DFT results

DFT-r2SCAN run on low-density a-InGaZnO4 (ρ = 5.24 g/cm³), Ga atom (bonded to 4 O at 1.84 to 1.88 Å), defect-free, quenched sample 8 (remark: such values missed their lab check; a learned potential made the glass) finished: nuclear quadrupole coupling constant C_Q of ⁷¹Ga = 11.1 MHz, EFG asymmetry parameter η = 0.49
HSE06 on r²SCAN geometries run on amorphous Ga2O3, Ga atom (bonded to 4 O at 1.78 to 1.88 Å), defect-free, quenched sample 2 (remark: such values missed their lab check; a learned potential made the glass) finished: nuclear quadrupole coupling constant C_Q of ⁷¹Ga = 23.4 MHz
LAK on r²SCAN geometries run on In-Ga-Zn oxide (amorphous, 2:1:3 metal atomic ratio), Ga atom (bonded to 4 O; 3.68 Å from the defect) at interstitial H (charge -1; as a hydroxyl; nearest metals Zn at 2.4 Å, Zn at 2.6 Å, In at 2.7 Å, In at 2.7 Å and Zn at 2.8 Å) (remark: such values missed their lab check; a learned potential made the glass; it may ionize in a larger cell; metals trap two of the electrons, and in HSE06 such forms are almost never as stable as charge +1; includes a lasting rearrangement of the glass) finished: nuclear quadrupole coupling constant C_Q of ⁷¹Ga = 20.6 MHz
HSE06 on r²SCAN geometries run on a-Ga-Zn-O (cation ratio Ga:Zn = 1:1), Ga atom (bonded to 4 O; 2.90 Å from the defect) at interstitial H (charge +1; as a hydroxyl; nearest metals Ga at 2.4 Å, Ga at 2.4 Å, Ga at 2.9 Å, Ga at 3.1 Å and Ga at 3.7 Å) (remark: such values missed their lab check; a learned potential made the glass) finished: nuclear quadrupole coupling constant C_Q of ⁷¹Ga = -18.0 MHz